Relaxed structures from a DFT study of interstitial O near the interface of amorphous HfO2 on amorphous Al2O3

They can include metastable forms and reference structures, such as a clean host or a free molecule. Learned potentials proposed many of the starting structures, and made any amorphous part.

A periodic cell (Al52Hf40O159), relaxed in r2SCAN:
251
Lattice="11 0 0 0 11 0 0 0 23.3476" pbc="T T T"
Al 3.312 7.167 0.02
O 0.762 4.52 0.147
Hf 0.053 6.557 0.251
Hf 1.204 9.507 0.339
Hf 4.704 2.298 0.44
O 2.429 0.173 0.53
O 9.679 3.079 0.508
O 3.759 5.459 0.53
O 7.119 7.265 0.622
Hf 8.178 1.843 0.812
Hf 4.52 9.994 0.975
Hf 8.067 8.948 1.103
O 1.751 7.612 1.165
O 10.05 8.226 1.16
O 4.429 7.835 1.325
O 8.601 10.982 1.479
O 7.485 4.979 1.583
O 0.997 1.941 1.674
Hf 5.362 5.825 1.846
O 6.315 9.832 1.814
O 5.069 3.762 1.95
O 4.408 1.156 2.01
O 10.192 5.64 2.013
Hf 0.076 3.769 2.149
O 0.881 9.868 2.348
O 7.058 1.766 2.61
O 3.436 9.939 2.652
Hf 2.348 0.728 2.756
O 1.651 4.412 3.033
Hf 2.896 8.001 3.072
Hf 10.661 8.348 3.154
O 8.44 9.04 3.18
Hf 8.438 5.264 3.325
O 3.904 6.283 3.313
Hf 7.377 10.901 3.385
O 9.546 3.479 3.53
O 6.601 6.462 3.491
Hf 5.284 2.632 3.653
O 1.175 7.19 3.695
O 3.475 1.832 4.136
O 9.416 6.961 4.181
O 7.088 3.974 4.338
O 1.246 0.869 4.434
O 8.962 0.569 4.486
O 4.509 4.228 4.6
Hf 2.602 5.156 4.597
Hf 7.452 7.928 4.736
O 6.354 9.75 4.742
O 3.203 8.529 4.962
O 10.764 9.166 4.981
O 6.45 1.554 5.133
Hf 8.383 2.521 5.056
Hf 10.759 0.117 5.48
O 1.893 3.513 5.562
Hf 5.713 5.545 5.645
O 7.736 6.052 5.771
O 5.745 7.579 5.864
O 1.305 6.042 6.029
Hf 4.628 9.275 6.034
O 4.172 0.259 6.063
Hf 2.627 1.634 6.101
O 10.024 5.08 6.122
Hf 10.513 7.182 6.089
O 10.273 2.096 6.189
O 8.575 8.598 6.223
O 3.792 5.88 6.414
O 1.407 0.033 6.814
O 8.069 3.182 6.911
O 4.343 2.832 6.984
Hf 0.603 4.122 6.994
Hf 5.649 1.243 7.165
O 0.915 8.208 7.304
O 9.889 10.614 7.412
O 7.72 0.812 7.485
O 6.254 5.028 7.545
Hf 8.41 5.116 7.506
Hf 2.548 6.931 7.629
Hf 7.911 9.819 7.58
O 5.866 10.117 7.69
O 1.585 2.44 7.827
O 9.601 6.923 7.866
O 3.69 8.689 7.868
Hf 9.403 1.793 8.085
Hf 0.65 9.941 8.343
O 10.041 3.797 8.412
O 1.41 5.369 8.395
O 3.845 0.819 8.614
Hf 4.864 4.021 8.63
O 5.991 2.337 8.903
O 3.995 5.896 9.184
O 10.957 0.823 9.365
O 8.325 9.146 9.357
Hf 4.27 10.001 9.408
Hf 2.182 1.676 9.61
O 8.404 5.493 9.571
O 3.16 3.53 9.702
O 2.104 10.393 9.709
Hf 9.475 7.33 9.885
O 10.995 8.709 9.903
O 8.819 2.178 9.994
O 2.214 7.342 9.961
O 5.732 8.448 10.081
Hf 2.071 5.203 10.28
O 5.894 10.948 10.39
O 0.761 3.679 10.522
Hf 9.572 4.017 10.527
O 5.681 3.985 10.739
Hf 4.275 7.212 10.716
Hf 5.642 1.894 10.869
O 10.634 6.002 10.966
Hf 7.234 9.558 11.078
O 3.749 1.476 11.214
O 3.563 9.07 11.221
Hf 10.168 0.819 11.289
Hf 1.484 8.936 11.379
O 1.3 1.404 11.578
O 8.695 8.05 11.617
O 8.229 0.26 11.762
O 6.809 6.562 11.808
Al 6.547 4.765 12.038
O 3.065 5.938 11.973
O 10.173 2.646 12.132
O 8.282 4.348 12.068
O 10.96 10.127 12.123
Al 0.883 3.115 12.221
O 5.39 6.343 12.214
Al 2.768 1.177 12.701
O 6.471 2.074 12.707
Al 10.812 6.244 12.742
O 1.105 7.48 12.839
O 6.9 9.081 13.026
O 0.674 4.727 13.062
Al 7.786 7.434 13.074
O 2.115 10.442 13.222
Al 8.116 1.318 13.336
O 2.259 2.862 13.354
O 4.262 0.607 13.629
O 9.181 6.284 13.57
Al 2.739 6.599 13.623
O 9.794 0.697 13.721
O 6.595 4.611 13.838
Al 0.327 10.667 13.89
Al 8.382 4.516 13.973
O 3.545 8.179 13.993
Al 5.619 1.533 14.192
O 8.621 2.787 14.323
Al 3.575 9.995 14.257
O 7.015 0.471 14.541
O 4.334 5.836 14.537
Al 1.528 4.066 14.656
O 6.813 7.276 14.732
Al 6.838 9.715 14.686
O 0.856 1.189 14.893
Al 10.212 2.099 14.925
Al 4.917 7.509 14.998
Al 5.399 4.6 15.118
O 1.909 5.832 15.053
O 10.825 9.618 15.223
O 10.834 3.799 15.326
O 5.185 9.479 15.291
O 5.228 2.797 15.381
O 8.232 9.167 15.632
O 8.426 5.186 15.802
O 3.071 10.798 15.77
Al 8.201 7.293 15.947
Al 2.193 1.333 16.033
O 2.405 3.188 15.978
O 9.971 7.067 16.237
O 9.666 1.202 16.351
Al 10.247 5.165 16.427
Al 9.337 10.406 16.359
Al 0.058 8.436 16.513
O 4.33 7.354 16.674
Al 2.27 6.241 16.79
O 5.864 4.875 16.876
Al 4.346 10.294 16.996
O 1.631 7.906 17.148
Al 5.51 2.395 17.153
O 5.295 0.724 17.308
Al 7.645 4.634 17.333
O 0.727 5.487 17.346
O 7.253 2.831 17.372
O 7.351 7.178 17.515
Al 8.521 1.64 17.58
O 10.353 9.679 17.644
O 8.019 10.962 17.615
O 2.487 1.544 17.742
Al 2.541 3.383 17.771
Al 5.607 7.63 17.826
O 9.594 4.36 17.935
O 3.199 5.171 17.878
O 5.529 9.347 18.045
O 2.961 10.065 18.197
O 4.411 3.162 18.41
Al 4.908 4.979 18.442
Al 2.124 8.648 18.681
Al 6.885 10.246 18.714
O 1.179 3.539 18.95
Al 0.167 5.041 19.026
O 9.145 2.046 19.148
O 7.629 5.123 19.069
Al 2.696 0.505 19.245
O 5.316 6.579 19.18
Al 10.702 10.369 19.243
Al 8.015 6.969 19.284
O 9.736 6.878 19.513
O 7.663 8.861 19.527
O 0.866 0.628 19.556
Al 8.831 3.838 19.591
O 0.693 8.983 19.681
O 3.075 7.921 19.941
O 1.131 6.256 19.954
O 6.716 0.436 20.096
Al 1.01 2.301 20.199
O 2.763 1.99 20.287
O 5.37 4.434 20.266
Al 3.988 3.212 20.383
O 9.46 10.777 20.402
Al 8.278 1.281 20.544
O 10.278 4.236 20.546
Al 0.015 7.553 20.462
O 3.796 10.648 20.533
Al 2.701 6.314 20.777
O 7.854 3.048 20.874
Al 5.725 6.091 20.986
O 7.271 6.976 21.012
O 2.998 4.538 21.12
Al 3.991 8.895 21.141
Al 7.257 8.716 21.233
Al 5.294 0.318 21.259
O 5.08 2.247 21.419
Al 6.395 3.496 21.646
O 5.673 9.381 21.551
O 4.332 6.974 21.721
O 0.491 2.42 21.909
Al 9.55 10.626 22.149
O 0.071 8.095 22.172
O 8.484 1.011 22.318
Al 10.385 3.879 22.352
O 6.389 5.103 22.419
O 1.946 6.358 22.422
O 8.396 9.31 22.453
O 9.448 5.549 22.722
O 3.123 8.976 22.775
Al 2.515 4.574 22.897
O 0.087 10.963 22.894
O 5.182 0.403 23.039
O 2.837 2.811 23.23
Al 1.36 1.562 23.282
O 6.634 2.732 23.301
Al 7.779 5.74 23.327

A periodic cell (Al52Hf40O159, charge +1, net moment 1 μB), relaxed in r2SCAN:
251
Lattice="11 0 0 0 11 0 0 0 23.3476" pbc="T T T"
Al 3.307 7.173 0.02
O 0.753 4.529 0.144
Hf 0.05 6.566 0.243
Hf 1.199 9.518 0.327
Hf 4.693 2.305 0.436
O 2.426 0.184 0.523
O 9.669 3.095 0.507
O 3.752 5.465 0.532
O 7.109 7.272 0.628
Hf 8.172 1.857 0.816
Hf 4.517 9.999 0.972
O 10.04 8.229 1.149
Hf 8.065 8.953 1.094
O 1.739 7.626 1.172
O 4.423 7.834 1.327
O 8.591 10.989 1.473
O 7.486 4.987 1.584
O 0.986 1.943 1.67
Hf 5.371 5.822 1.824
O 6.31 9.831 1.817
O 4.41 1.153 2.006
O 5.066 3.76 1.95
O 10.192 5.649 2.014
Hf 0.073 3.774 2.133
O 0.866 9.889 2.336
O 7.074 1.774 2.634
O 3.426 9.932 2.647
Hf 2.34 0.721 2.738
O 1.655 4.405 3.019
Hf 2.908 7.986 3.059
Hf 10.678 8.343 3.126
O 8.444 9.043 3.171
Hf 8.441 5.267 3.324
O 3.923 6.271 3.32
Hf 7.377 10.892 3.37
O 9.539 3.476 3.514
O 6.594 6.461 3.49
Hf 5.282 2.617 3.644
O 1.185 7.185 3.692
O 3.484 1.797 4.133
O 9.423 6.969 4.163
O 7.078 3.968 4.333
O 1.25 0.862 4.429
O 8.963 0.562 4.482
O 4.498 4.2 4.598
Hf 2.606 5.141 4.577
Hf 7.465 7.934 4.723
O 6.358 9.749 4.741
Hf 8.381 2.51 5.02
O 3.208 8.506 4.957
O 10.765 9.155 4.961
O 6.445 1.547 5.147
Hf 10.759 0.097 5.452
O 1.907 3.491 5.546
Hf 5.715 5.546 5.577
O 7.756 6.04 5.72
O 5.768 7.573 5.864
O 1.3 6.027 6.008
Hf 10.503 7.16 6.05
Hf 4.636 9.252 6.014
O 4.171 0.236 6.092
Hf 2.621 1.604 6.069
O 10.038 5.053 6.089
O 10.301 2.091 6.175
O 8.584 8.591 6.223
O 3.807 5.858 6.41
O 1.417 10.995 6.804
O 8.099 3.145 6.896
O 4.337 2.782 6.982
Hf 0.62 4.085 6.969
Hf 5.651 1.217 7.158
O 0.893 8.193 7.273
Hf 8.41 5.09 7.443
O 9.893 10.628 7.384
O 7.721 0.804 7.505
O 6.27 4.979 7.459
Hf 2.519 6.919 7.571
Hf 7.918 9.821 7.577
O 5.872 10.095 7.701
O 1.599 2.392 7.82
O 9.581 6.89 7.834
O 3.692 8.647 7.826
Hf 9.421 1.792 8.043
O 1.562 5.247 8.337
Hf 0.629 9.923 8.316
O 10.061 3.804 8.41
Hf 4.894 4 8.566
O 3.869 0.753 8.695
O 6.002 2.333 8.918
O 4.153 5.869 9.272
O 10.998 0.803 9.352
O 8.41 9.273 9.377
Hf 4.305 9.877 9.381
O 8.33 5.464 9.502
Hf 2.196 1.605 9.591
O 3.215 3.449 9.645
O 2.11 10.267 9.737
O 2.107 7.215 9.798
Hf 9.375 7.317 9.823
O 10.955 8.656 9.856
O 8.89 2.172 9.992
O 5.837 8.43 9.989
Hf 2.246 5.157 10.227
Hf 9.568 4.109 10.496
O 5.825 10.918 10.476
O 0.803 3.797 10.56
O 5.594 3.977 10.788
Hf 4.667 7.041 10.834
Hf 5.528 1.884 10.857
O 10.462 6.06 11.005
Hf 1.595 8.626 11.142
O 3.646 8.82 11.144
Hf 7.256 9.608 11.074
Hf 10.137 0.979 11.238
O 3.645 1.499 11.253
O 8.227 7.77 11.402
O 1.21 1.411 11.594
O 8.278 0.278 11.786
O 3.213 5.971 11.941
O 8.237 4.432 12.043
O 10.917 9.937 12.04
O 10.135 2.777 12.089
Al 6.505 4.674 12.08
O 6.138 6.427 12.062
Al 0.848 3.206 12.237
O 9.98 9.073 12.485
Al 2.695 1.209 12.734
O 6.454 2.074 12.666
Al 10.731 6.304 12.762
O 1.162 7.413 12.78
Al 7.467 7.3 12.98
O 6.845 9.074 12.997
O 0.625 4.794 13.117
Al 8.132 1.322 13.331
O 2.015 10.555 13.325
O 2.177 2.877 13.394
O 4.239 0.617 13.606
O 9.939 0.773 13.623
O 9.05 6.347 13.554
Al 2.744 6.614 13.597
O 6.574 4.556 13.872
Al 8.366 4.545 13.977
O 3.517 8.225 13.984
Al 0.397 10.799 14.133
Al 5.61 1.535 14.169
O 8.635 2.8 14.282
Al 3.544 10.039 14.283
O 4.361 5.875 14.444
O 7.02 0.467 14.504
Al 1.503 4.123 14.704
O 6.726 7.294 14.74
Al 6.814 9.7 14.664
Al 10.199 2.158 14.973
Al 4.87 7.543 15.011
O 0.827 1.266 15.097
Al 5.355 4.608 15.125
O 1.95 5.87 15.071
O 5.158 9.506 15.3
O 10.797 9.644 15.278
O 5.193 2.786 15.376
O 10.815 3.837 15.364
O 8.195 9.169 15.63
O 8.411 5.203 15.79
O 3.083 10.871 15.793
Al 8.18 7.295 15.89
O 2.424 3.259 16.013
Al 2.241 1.414 16.105
O 9.955 7.084 16.221
O 9.545 1.19 16.297
Al 9.257 10.393 16.414
Al 10.236 5.21 16.453
Al 0.026 8.448 16.563
O 4.276 7.34 16.674
Al 2.293 6.292 16.817
O 5.824 4.895 16.869
Al 4.337 10.331 17.021
Al 5.486 2.417 17.162
O 1.613 7.946 17.17
O 7.227 2.865 17.349
Al 7.614 4.673 17.323
O 5.305 0.742 17.356
O 0.732 5.526 17.352
O 7.335 7.17 17.481
Al 8.458 1.646 17.576
O 7.974 10.966 17.639
O 10.302 9.687 17.68
O 2.529 1.606 17.795
Al 2.544 3.449 17.813
Al 5.59 7.628 17.809
O 9.584 4.402 17.942
O 3.195 5.217 17.937
O 5.496 9.342 18.037
O 2.942 10.105 18.206
O 4.416 3.196 18.433
Al 4.914 4.998 18.476
Al 2.114 8.686 18.702
Al 6.833 10.257 18.73
O 1.166 3.571 18.963
Al 0.15 5.07 19.034
O 9.107 2.065 19.128
O 7.598 5.133 19.063
O 5.329 6.603 19.187
Al 2.692 0.534 19.276
Al 7.989 6.984 19.274
Al 10.69 10.399 19.261
O 0.853 0.662 19.547
O 9.716 6.906 19.502
O 7.623 8.865 19.52
Al 8.811 3.856 19.585
O 0.683 9.014 19.697
O 3.068 7.937 19.942
O 1.108 6.281 19.967
O 6.697 0.449 20.109
Al 0.999 2.33 20.208
O 2.748 2.011 20.325
O 5.36 4.459 20.294
Al 3.979 3.23 20.408
O 9.443 10.803 20.407
Al 8.261 1.299 20.545
O 10.258 4.251 20.543
Al 10.993 7.579 20.462
O 3.789 10.662 20.544
Al 2.684 6.33 20.777
O 7.843 3.068 20.878
Al 5.72 6.111 21.006
O 7.274 6.982 21.024
O 2.981 4.556 21.122
Al 3.986 8.904 21.147
Al 7.248 8.724 21.234
Al 5.287 0.33 21.271
O 5.074 2.264 21.434
O 5.666 9.389 21.56
Al 6.389 3.514 21.663
O 4.322 6.99 21.725
O 0.471 2.435 21.911
O 0.067 8.112 22.173
Al 9.537 10.649 22.154
O 8.469 1.03 22.322
Al 10.37 3.891 22.347
O 6.375 5.12 22.444
O 1.938 6.372 22.428
O 8.392 9.322 22.447
O 9.443 5.563 22.719
O 3.118 8.984 22.781
Al 2.505 4.584 22.899
O 0.083 10.978 22.886
O 5.184 0.411 23.046
O 2.825 2.821 23.231
Al 1.349 1.571 23.275
O 6.626 2.744 23.314
Al 7.78 5.754 23.328

A periodic cell (Al52Hf40O159, charge +1, net moment 1 μB), relaxed in r2SCAN:
251
Lattice="11 0 0 0 11 0 0 0 23.3476" pbc="T T T"
Al 3.31 7.17 0.03
O 0.756 4.521 0.153
Hf 0.051 6.559 0.251
Hf 1.2 9.51 0.33
Hf 4.698 2.295 0.44
O 2.427 0.176 0.536
O 9.673 3.084 0.513
O 3.758 5.461 0.542
O 7.1 7.26 0.634
Hf 8.174 1.845 0.809
Hf 4.511 9.999 0.986
Hf 8.056 8.944 1.089
O 1.738 7.621 1.185
O 10.032 8.222 1.151
O 4.418 7.835 1.344
O 8.591 10.982 1.483
O 7.482 4.981 1.587
O 0.99 1.941 1.676
Hf 5.368 5.824 1.843
O 6.309 9.829 1.818
O 4.411 1.145 2.012
O 5.069 3.758 1.961
O 10.191 5.638 2.019
Hf 0.073 3.768 2.144
O 0.862 9.891 2.338
O 7.072 1.769 2.634
Hf 2.342 0.724 2.749
O 3.425 9.932 2.675
O 1.655 4.407 3.034
Hf 2.895 7.992 3.086
Hf 10.657 8.367 3.13
O 8.441 9.037 3.173
Hf 8.446 5.266 3.32
O 3.911 6.275 3.331
Hf 7.388 10.892 3.369
O 9.544 3.476 3.528
O 6.601 6.457 3.504
Hf 5.296 2.623 3.656
O 1.161 7.21 3.713
O 3.488 1.815 4.14
O 9.42 6.969 4.176
O 7.089 3.974 4.346
O 1.253 0.868 4.437
O 8.963 0.562 4.498
O 4.516 4.21 4.614
Hf 2.62 5.128 4.583
Hf 7.466 7.929 4.736
O 6.359 9.749 4.738
Hf 8.386 2.516 5.046
O 3.217 8.488 4.996
O 10.754 9.176 4.967
O 6.451 1.563 5.173
Hf 10.76 0.115 5.471
O 1.897 3.502 5.562
Hf 5.734 5.542 5.625
O 7.759 6.045 5.761
O 5.755 7.571 5.868
O 1.343 6.044 6.014
Hf 10.547 7.181 6.046
Hf 4.654 9.281 6.021
O 4.183 0.263 6.116
Hf 2.635 1.632 6.08
O 10.065 5.076 6.108
O 10.296 2.091 6.189
O 8.582 8.591 6.236
O 3.829 5.811 6.484
O 1.448 0.026 6.81
O 8.098 3.17 6.911
O 4.332 2.817 7.011
Hf 0.631 4.118 7.003
Hf 5.663 1.248 7.197
O 0.928 8.23 7.254
O 9.929 10.614 7.414
O 7.739 0.814 7.545
O 6.272 5.031 7.537
Hf 8.433 5.101 7.473
Hf 2.559 6.952 7.568
Hf 7.942 9.823 7.593
O 5.895 10.101 7.706
O 1.617 2.422 7.843
O 3.696 8.693 7.845
O 9.659 6.909 7.856
Hf 9.444 1.792 8.081
Hf 0.714 9.957 8.324
O 10.073 3.803 8.415
O 1.471 5.373 8.382
Hf 4.843 4.066 8.592
O 3.945 0.801 8.738
O 6.007 2.417 8.909
O 3.983 6.019 9.296
O 0.009 0.804 9.374
O 8.407 9.173 9.371
Hf 4.326 9.9 9.418
O 8.385 5.482 9.52
Hf 2.222 1.665 9.63
O 3.154 3.568 9.686
Hf 9.468 7.31 9.824
O 2.163 10.369 9.76
O 1.977 7.414 9.86
O 0.119 8.618 9.875
O 8.874 2.18 9.996
O 5.836 8.436 10.042
Hf 2.095 5.236 10.279
O 0.763 3.762 10.542
Hf 9.557 4.056 10.52
O 5.889 10.915 10.492
Hf 5.584 1.89 10.831
O 5.57 4.025 10.768
Hf 4.652 7.073 10.901
O 10.545 6.024 10.991
Hf 7.315 9.593 11.104
O 3.636 8.835 11.173
Hf 10.184 0.888 11.294
O 3.71 1.545 11.263
O 8.078 7.534 11.395
Hf 1.534 8.96 11.416
O 1.28 1.475 11.601
O 9.211 8.457 11.721
O 8.235 0.319 11.769
O 3.133 6.042 11.937
O 10.157 2.728 12.138
O 8.229 4.407 12.053
Al 6.49 4.631 12.107
O 6.098 6.394 12.122
O 10.991 10.161 12.073
Al 0.86 3.207 12.239
Al 2.731 1.249 12.742
O 6.433 2.153 12.673
Al 10.711 6.322 12.759
O 1.085 7.495 12.836
O 6.885 9.01 13.019
O 0.64 4.823 13.087
Al 7.393 7.22 13.108
O 2.13 10.448 13.184
Al 8.11 1.349 13.319
O 2.237 2.952 13.363
O 9.027 6.324 13.56
Al 2.697 6.632 13.612
O 4.226 0.663 13.654
O 9.812 0.735 13.679
O 6.585 4.584 13.902
Al 0.321 10.68 13.874
Al 8.374 4.53 14.005
O 3.514 8.207 13.989
Al 5.602 1.581 14.177
O 8.613 2.797 14.311
Al 3.569 10.029 14.268
O 6.986 0.48 14.474
O 4.342 5.868 14.459
Al 1.511 4.117 14.684
Al 6.823 9.72 14.663
O 6.706 7.259 14.817
O 0.872 1.205 14.862
Al 10.214 2.115 14.912
Al 4.848 7.534 15.035
Al 5.359 4.626 15.149
O 1.929 5.865 15.075
O 10.813 9.636 15.206
O 10.814 3.821 15.324
O 5.163 9.495 15.273
O 5.198 2.814 15.395
O 8.202 9.177 15.626
O 8.419 5.198 15.81
O 3.047 10.807 15.779
Al 8.191 7.31 15.934
Al 2.182 1.352 16.043
O 2.38 3.208 15.991
O 9.966 7.082 16.212
O 9.652 1.21 16.326
Al 10.236 5.185 16.444
Al 9.312 10.412 16.358
Al 0.05 8.454 16.504
O 4.272 7.345 16.696
Al 2.272 6.27 16.82
O 5.837 4.901 16.89
Al 4.324 10.314 17.01
Al 5.498 2.402 17.164
O 1.614 7.929 17.158
O 5.295 0.728 17.317
Al 7.624 4.66 17.341
O 7.241 2.851 17.358
O 0.72 5.507 17.354
O 7.344 7.172 17.511
Al 8.512 1.659 17.567
O 10.338 9.693 17.634
O 8.004 10.981 17.603
O 2.483 1.555 17.749
Al 2.529 3.396 17.786
Al 5.593 7.623 17.824
O 9.583 4.379 17.944
O 3.187 5.178 17.903
O 5.516 9.343 18.018
O 2.95 10.079 18.209
O 4.404 3.167 18.421
Al 4.896 4.982 18.468
Al 2.108 8.664 18.694
Al 6.862 10.26 18.697
O 1.162 3.549 18.953
Al 0.154 5.053 19.035
O 9.128 2.056 19.14
O 7.611 5.128 19.08
O 5.307 6.588 19.189
Al 10.686 10.382 19.237
Al 2.68 0.516 19.259
Al 8.002 6.977 19.285
O 9.724 6.887 19.514
O 7.642 8.871 19.511
O 0.849 0.641 19.553
Al 8.817 3.845 19.595
O 0.673 8.996 19.683
O 1.116 6.264 19.968
O 3.058 7.929 19.951
O 6.699 0.441 20.091
Al 0.992 2.313 20.203
O 2.745 2 20.296
O 5.354 4.442 20.281
Al 3.974 3.218 20.4
O 9.444 10.784 20.396
Al 8.263 1.285 20.539
Al 0.002 7.565 20.465
O 3.779 10.656 20.545
O 10.265 4.239 20.551
Al 2.688 6.322 20.788
O 7.84 3.05 20.875
Al 5.718 6.102 20.995
O 7.263 6.99 21.016
O 2.983 4.545 21.131
Al 3.98 8.901 21.148
Al 7.247 8.732 21.219
Al 5.284 0.319 21.262
O 5.068 2.252 21.433
O 5.663 9.388 21.548
Al 6.385 3.501 21.653
O 4.323 6.981 21.73
O 0.48 2.426 21.915
Al 9.545 10.633 22.142
O 0.074 8.105 22.177
O 8.476 1.016 22.318
Al 10.377 3.882 22.354
O 6.384 5.109 22.426
O 1.94 6.364 22.439
O 8.388 9.316 22.446
O 9.444 5.555 22.727
O 3.12 8.979 22.789
Al 2.51 4.577 22.907
O 0.084 10.969 22.888
O 5.178 0.401 23.045
O 2.831 2.813 23.238
Al 1.353 1.564 23.281
O 6.627 2.736 23.311
Al 7.776 5.744 23.328
